Calculated properties

With DFT-HSE06, we obtain for O vacancy with added S near the amorphous HfO₂/amorphous InGaZnO₄ interface (depth in a-HfO₂ = 5.7 Å, relative to interface 1) (remark: one site in one model; the passivant doesn't stay bonded at the defect; its depth differs with its charge) a net spin moment of the cell at charge +4 of 0.00 μ_B, a minimum bond length at the S atom (S–O bond), charge state +4 of 1.631 Å and an IAO charge of the S atom, charge state +4 of 0.71 e.

Calculations on an O atom (bonded to 2 In and 1 Ga; to 3 In and 1 Ga without the defect; 3.57 Å from the defect) at interstitial H (charge +1; as a hydroxyl; nearest metals Ga at 2.3 Å, In at 2.5 Å, Zn at 2.5 Å, In at 2.8 Å and In at 3.4 Å) in a-InGaZnO₄ with DFT-r2SCAN (remark: not checked against measurements; a learned potential made the glass; includes a lasting rearrangement of the glass; without the cell's charged background, about 0.2 eV higher per unit of positive charge; with the core hole its sign may differ) yield an initial-state chemical shift of the O 1s binding energy from its mean in the defect-free film of -0.24 eV and an initial-state O 1s core-level shift (CLS) from the same atom's binding energy in the pristine structure of -0.58 eV.

With ωB97X-D3(BJ), we obtain for the gas-phase conversion of MoOCl₃ to MoO(SiCl₃)Cl₂ via silylation by Si₂Cl₆ with release of SiCl₄ a length of the reacting Mo–Cl bond in the first reactant of 2.24 Å, a Mayer bond order (MBO) of the reactive Mo–Cl bond in the first reactant of 1.09, a net charge on the Mo atom in reactant 1 by Hirshfeld partitioning of 0.76 e, a second-reactant Si-Si bond length for the bond that reacts of 2.31 Å, a Mayer bond index of the reacting Si–Si bond of the second reactant of 0.90 and a Si Hirshfeld charge (reaction site, second reactant) of 0.24 e.

With harmonic transition-state theory on RPBE//rev-vdW-DF2, we obtain for the elementary step CoCl₂* → CoCl* + Cl* on CoAl(110) (Al/Co termination, C₂H₅ precoverage 5.5 nm⁻²) (supercell area of 0.91 nm²) (remark: the program warned about an electronic state; the layer rearranges into a higher form than its reference, and a lower one may exist; the saddle has no imaginary mode on a rigid slab; the search may have missed a lower arrangement of the layer) a 300 °C reverse rate constant per site at unit coverages, log10(k/s⁻¹) of 5.3.

Calculations on an O atom (bonded to 1 Ga and 2 Zn; to 2 Ga and 1 Zn without the defect; 3.64 Å from the defect) at interstitial H (charge +1; as a hydroxyl; nearest metals Ga at 2.4 Å, Zn at 2.5 Å, Ga at 3.0 Å, Ga at 3.1 Å and Ga at 3.2 Å) in amorphous ternary oxide containing gallium and zinc in a mole ratio of 5 to 1 with HSE06 on r²SCAN geometries (remark: such values missed their lab check; a learned potential made the glass) yield a ¹⁷O quadrupole coupling constant (C_Q) of 4.77 MHz.

With rev-vdW-DF2//r²SCAN+rVV10, we obtain for SiH(NMe2)3 adsorbed on bare monoclinic HfO2(001) (coverage 0.95 per nm², reacted: split into SiC4H13N2 (on Hf and O) and C2H6N (on Hf), 1 Si-N bond opened) (remark: not checked against measurements; the surface is metastable, as it has a lower form; other products may be lower) a reactive adsorption energy relative to the gas-phase molecule (negative = exothermic) of -2.87 eV.

With DD-PBE0 on HSE06 geometries, we obtain for the Mg_Ga–Mg_Ga center in zincblende gallium phosphide (charge -1, spin 1/2, about C2v symmetry, nucleus: P with 2 Ga at 2.30 to 2.31 Å and 2 Mg at 2.49 to 2.50 Å, with the most spin) (remark: probably depends on the cell's size) a Voronoi spin population of the atom of 0.260 electrons.

With HSE06-D3(BJ)//r²SCAN+rVV10, we obtain for the reaction O-H* + InMe3 → O-InMe2* + CH4 (first ligand exchange) on α-cristobalite SiO₂(101) with 2.4 OSiMe3 and 2.4 OH per nm² (cell area 1.63 nm²) a post-reaction slab LUMO (vs. vacuum, any volatile product removed) of -0.90 eV.

With LAK on r²SCAN geometries, we obtain for an O atom (bonded to 2 In and 1 Ga; 2.95 Å from the defect) at interstitial H (charge +1; as a hydroxyl; nearest metals Zn at 2.4 Å, Zn at 2.4 Å, In at 2.7 Å, In at 2.9 Å and Ga at 3.0 Å) in amorphous indium gallium zinc oxide with an atomic ratio of In:Ga:Zn = 3:1:1 (remark: such values missed their lab check; a learned potential made the glass) a ¹⁷O quadrupole coupling constant (C_Q) of 3.35 MHz.

With rev-vdW-DF2//r²SCAN+rVV10, we obtain for SiHCl₃ on Si(110) terminated by one H atom per surface Si atom (molecular adsorption, coverage 0.80 nm⁻²) (remark: not checked against measurements) an adsorption energy, defined as E(adsorbate/surface) − E(surface) − E(free adsorbate) of -0.29 eV.

Calculations on a capacitor stack at 0 V (film: wurtzite ZnO (0001), both electrodes: Hf (0001)) (N = 8 cation planes, hexagonal close-packed Hf strained to the film, monodomain) with PBEsol with a finer k-mesh on r²SCAN+rVV10 geometries (remark: the same calculation in r2SCAN+rVV10 missed its lab check; an interface reacted; sensitive to the k-mesh; a band edge is near the Fermi level in r2SCAN+rVV10, so carriers may spill into the film; includes any change in the interface's bonding) yield an n-type SBH difference between polarization states (away from minus toward the electrode) of -0.28 eV.

With r²SCAN+rVV10, we obtain for free-standing graphene with a divacancy whose 4 rim atoms are replaced by N and O in turn (sheet supercell with 70 atoms) a net spin moment of 0.00 μ_B, a radius of the widest straight channel through the sheet (to the nuclei) of 1.88 Å, an out-of-plane buckling of 0.01 Å and a largest displacement of an atom as the defect relaxes of 0.11 Å.